When amorphous Nb-doped TiO2 (8 cation % Nb) is calculated with r2SCAN+rVV10 (remark: a learned potential made the glass), the mass density (ρ) is 4.04 g/cm3. We ran r2SCAN+rVV10 on a-Al-Hf-Y-Zr-O (cation ratio Al:Hf:Y:Zr = 29:28:22:21) (remark: a learned potential made the glass) and found that its mass density (ρ) is 6.17 g/cm3. We ran a learned potential on amorphous germanium-arsenic-sulfur (30 at.% Ge, 16 at.% As and 54 at.% S) and found that its mass density (ρ) is 3.149 g/cm3, its number density is 37.122 atoms/nm³ and its average coordination number Z is 2.739. When amorphous Ta55Hf27Zr10Nb8 oxide is calculated with r2SCAN+rVV10 (remark: a learned potential made the glass), the mass density (ρ) is 7.45 g/cm3. When amorphous Y/Ti-doped HfO2 (12 cation % Y and 7 cation % Ti) is calculated with r2SCAN+rVV10 (remark: a learned potential made the glass), the mass density (ρ) is 8.620 g/cm3, the modulus of elasticity in tension is 136.171 GPa, the average cation coordination is 6.330, the mean bond distance is 2.116 Å and the formation energy is -3.714 eV/atom. We ran r²SCAN on amorphous molybdenum-niobium-cobalt (73 at.% Mo, 18 at.% Nb and 9 at.% Co) (remark: a learned potential made the glass) and found that its mass density (ρ) is 9.554 g/cm3, its average atomic coordination is 12.927, its mean bond distance is 2.878 Å and its formation energy is 0.272 eV/atom. When amorphous Mg50Si50 oxynitride with 40% N is calculated with r2SCAN+rVV10 (remark: a learned potential made the glass), the mass density (ρ) is 2.89 g/cm3. We ran r2SCAN+rVV10 on amorphous Ta57Hf23Nb20 oxide (remark: a learned potential made the glass) and found that its mass density (ρ) is 7.317 g/cm3, its modulus of elasticity in tension is 103.146 GPa, its average cation coordination is 5.897, its mean bond distance is 2.005 Å and its formation energy is -3.126 eV/atom. When a-Hf-Si-La-O (cation ratio Hf:Si:La = 52:26:22) is calculated with r2SCAN+rVV10 (remark: a learned potential made the glass), the mass density (ρ) is 6.95 g/cm3. We ran r2SCAN+rVV10 on a-Ta-Hf-Nb-O (cation ratio Ta:Hf:Nb = 50:35:15) (remark: a learned potential made the glass) and found that its mass density (ρ) is 7.805 g/cm3, its modulus of elasticity in tension is 119.115 GPa, its average cation coordination is 6.033, its mean bond distance is 2.025 Å and its formation energy is -3.223 eV/atom. We ran r2SCAN+rVV10 on a-(Sn0.77Ge0.23)O2 (remark: a learned potential made the glass) and found that its mass density (ρ) is 6.10 g/cm3. We ran r2SCAN+rVV10 on a-In-Zn-Ge-O (cation ratio In:Zn:Ge = 45:32:23) (remark: a learned potential made the glass) and found that its mass density (ρ) is 5.89 g/cm3. When amorphous germanium-arsenic-selenium (21 at.% Ge, 45 at.% As and 34 at.% Se) is calculated with r2SCAN+rVV10 (remark: a learned potential made the glass), the mass density (ρ) is 4.578 g/cm3, the modulus of elasticity in tension is 24.859 GPa, the average atomic coordination is 2.873, the mean bond distance is 2.448 Å and the formation energy is -0.026 eV/atom. We ran r2SCAN+rVV10 on amorphous Sb40As21Si9Se30 (remark: a learned potential made the glass) and found that its mass density (ρ) is 5.06 g/cm3. We ran r2SCAN+rVV10 on a-Ta-La-Hf-O (cation ratio Ta:La:Hf = 57:33:10) (remark: a learned potential made the glass) and found that its mass density (ρ) is 7.396 g/cm3, its modulus of elasticity in tension is 81.654 GPa, its average cation coordination is 6.238, its mean bond distance is 2.181 Å and its formation energy is -3.367 eV/atom. We ran r2SCAN+rVV10 on a-Hf-La-Ta-O (cation ratio Hf:La:Ta = 62:30:8) (remark: a learned potential made the glass) and found that its mass density (ρ) is 8.23 g/cm3. We ran r2SCAN+rVV10 on a-(Si0.72Ge0.28)O2 (remark: a learned potential made the glass) and found that its mass density (ρ) is 2.692 g/cm3, its modulus of elasticity in tension is 65.829 GPa, its average cation coordination is 4.010, its mean bond distance is 1.657 Å and its formation energy is -2.623 eV/atom. We ran r2SCAN+rVV10 on a-Ga-Zn-O (cation ratio Ga:Zn = 63:37) (remark: a learned potential made the glass) and found that its mass density (ρ) is 5.27 g/cm3. When amorphous Ta58Mg24Al10Si8 oxide is calculated with r2SCAN+rVV10 (remark: a learned potential made the glass), the mass density (ρ) is 6.245 g/cm3, the modulus of elasticity in tension is 96.347 GPa, the average cation coordination is 5.310, the mean bond distance is 1.951 Å and the formation energy is -3.040 eV/atom. We ran r2SCAN+rVV10 on amorphous B-doped SiO2 (20 cation % B) (remark: a learned potential made the glass) and found that its mass density (ρ) is 2.117 g/cm3, its modulus of elasticity in tension is 52.419 GPa, its average cation coordination is 3.803, its mean bond distance is 1.579 Å and its formation energy is -2.880 eV/atom. We ran r2SCAN+rVV10 on a-Hf-Lu-O (cation ratio Hf:Lu = 56:44) (remark: a learned potential made the glass) and found that its mass density (ρ) is 9.491 g/cm3, its modulus of elasticity in tension is 151.666 GPa, its average cation coordination is 6.266, its mean bond distance is 2.165 Å and its formation energy is -3.766 eV/atom. We ran a learned potential on amorphous Al-doped SiO2 (13 cation % Al) and found that its mass density (ρ) is 2.225 g/cm3, its number density is 66.769 atoms/nm³ and its mean coordination of the cations is 4.002. We ran r2SCAN+rVV10 on amorphous Al56Si44 oxide (remark: a learned potential made the glass) and found that its mass density (ρ) is 2.718 g/cm3, its modulus of elasticity in tension is 108.015 GPa, its average cation coordination is 4.261, its mean bond distance is 1.725 Å and its formation energy is -3.055 eV/atom. When amorphous antimony-tellurium-sulfur (21 at.% Sb, 59 at.% Te and 20 at.% S) is calculated with r2SCAN+rVV10 (remark: a learned potential made the glass), the mass density (ρ) is 5.326 g/cm3, the modulus of elasticity in tension is 19.282 GPa, the average atomic coordination is 2.403, the mean bond distance is 2.739 Å and the formation energy is -0.006 eV/atom.